Task: estimate the LAK on r²SCAN geometries result for a Ga atom (bonded to 5 O; 3.55 Å from the defect) at interstitial H (charge +1; as a hydroxyl; nearest metals Zn at 2.4 Å, Zn at 2.5 Å, Zn at 2.6 Å, Ga at 2.6 Å and In at 2.6 Å) in InGaZnO4 (amorphous, quench rate = 270 K/ps) (remark: such values missed their lab check; a learned potential made the glass).
Answer: C_Q (e²qQ/h) of ⁷¹Ga -12.6 MHz